Computed values

rev-vdW-DF2//r2SCAN+rVV10 run on clean Ru(0001) surface, reaction Ru(EtCp)(NC4H4) → C11H12NRu* + H* (by C-H scission; Ru(EtCp)(NC4H4) = (ethylcyclopentadienyl)(pyrrolyl)ruthenium) at a full inhibitor layer of acetylacetone (enol) (bound by Hacac → C5H7O2* + ½ H2; 2.5 per nm²), 1.57 nm² cell (remark: not checked against measurements; a spectator ligand has slipped on or left its metal; other bonds change too; the inhibitors move aside, over an unknown barrier) finished: reaction energy to the adsorbed products, relative to the separated reactants = 0.81 eV
rev-vdW-DF2//r2SCAN+rVV10 run on clean Mo(110) surface, reaction Ta(NMe2)5 → TaC8H23N4* + C2H6N* + H* (in which further bonds part too; Ta(NMe2)5 = pentakis(dimethylamido)tantalum), 1.12 nm² cell (remark: not checked against measurements; other bonds change too) finished: ΔE, separated reactants → adsorbed products, annealed surface = -4.20 eV
HSE06-D3(BJ)//r2SCAN+rVV10 run on amorphous SiO2 with 4.1 OH/nm², reaction O-H* + Ru(tmm)(CO)3 → O-Ru(CO)3(tmm·H)* (Ru(tmm)(CO)3 = tricarbonyl(trimethylenemethane)ruthenium) at a full inhibitor layer of 1,2,4-triazole (bound by triazole + OH* → C2H2N3* + H2O; 3.4 per nm²), 1.45 nm² cell (remark: not checked against measurements; one patch of a glass that a learned potential made; the slab has a lower form) finished: reaction energy to the adsorbed products, relative to the separated reactants = 1.80 eV